Simulation summary

Task: estimate the r2SCAN result for Lu2OsAu (Fm-3m).
Answer: resistivity at 300 K of a square wire 8 nm wide in r2SCAN 14.7 μΩ cm

Q: What does r2SCAN+rVV10 give for K2MgCdP2 (Ibam)?
A: The volume is 25 Å³/atom.

Q: What does r2SCAN give for beta-sodium aluminate?
A: The volume is 12 Å³/atom.

Task: estimate the PBEsol, harmonic result for B2 ScRh (Pm-3m).
Answer: lowest optical phonon at Γ (negative if imaginary) by PBEsol 196 cm⁻¹, highest phonon at Γ without the LO shift by PBEsol 196 cm⁻¹, lowest phonon among the waves that double the cell (negative if imaginary) by PBEsol 131 cm⁻¹, most imaginary phonon (negative, or 0 if there is none) by PBEsol 0 cm⁻¹, top of the phonon spectrum by PBEsol 329 cm⁻¹ and mean phonon frequency by PBEsol 178 cm⁻¹

Task: estimate the r2SCAN+rVV10 result for CsPd2Bi4 (P4/mmm).
Answer: spin polarisation of the current, negative for the minority spin 0.0 %, root-mean-square Fermi velocity 5.85 10⁵ m/s, lowest plasma frequency of any direction 1.50 eV, resistivity times mean free path 18.4 10⁻¹⁶ Ω m², resistivity times mean free path, along the best axis 13.1 10⁻¹⁶ Ω m² and resistivity times mean free path, along the worst axis 94.5 10⁻¹⁶ Ω m²

Q: What does r2SCAN give for HgMo6S8 (R-3)?
A: The redness a* less yellowness b* is 4.

Q: What does r2SCAN give for chalcopyrite-type BeSiP2?
A: The hole mass in the heaviest direction is 0.43 mₑ, the holes' distance to the next band at their edge is 0.01 eV, the electrons' least distance to the next band, among the states near their edge is 0.00 eV, the holes' least distance to the next band, among the states near their edge is 0.00 eV, the distance from the electrons' edge to the other spin's is 0.00 eV and the distance from the holes' edge to the other spin's is 0.00 eV.

Task: estimate the r2SCAN result for SrBeAsP (P21/m).
Answer: magnetic moment 0.0 μB/atom

Task: estimate the r2SCAN result for Ca4NCl5 (C2/m).
Answer: highest vibration at Γ, without the longitudinal shift 407 cm⁻¹, strongest Raman line between 120 and 400 cm⁻¹ 170 cm⁻¹, scattering efficiency of the strongest Raman line between 120 and 400 cm⁻¹ 76.9 10⁻⁹ per cm and steradian, scattering efficiency of all the Raman lines between 120 and 400 cm⁻¹, longitudinal ones aside 239.6 10⁻⁹ per cm and steradian and share of the strongest Raman line between 120 and 400 cm⁻¹ in the spectrum's area 31 %

Task: estimate the PET-OMAD, quasi-harmonic to first order (on a structure that the potential relaxed and DFT didn't) result for antiperovskite Ni3InN.
Answer: mean linear thermal expansion at 300 K by a learned potential 11.4 10⁻⁶/K, mean linear thermal expansion from 300 to 1000 K by a learned potential 12.6 10⁻⁶/K, mean Grüneisen parameter at 300 K by a learned potential 1.99, thermal expansion along a at 300 K by a learned potential 11.4 10⁻⁶/K, thermal expansion along b at 300 K by a learned potential 11.4 10⁻⁶/K and thermal expansion along c at 300 K by a learned potential 11.4 10⁻⁶/K

Task: estimate the r2SCAN+rVV10 result for LiBe2F5 (Ccc2).
Answer: magnetic moment 0.0 μB/atom

Task: estimate the r2SCAN+rVV10 with independent particles and HSE06's gap result for tellurium diiodide (C2/m).
Answer: electronic permittivity by independent particles 9.55, spread of the onset of absorption between polarisations 0.55 eV, limiting solar efficiency of a film 500 nm thick 18.1 % and absorption coefficient at 589 nm 1.58 per μm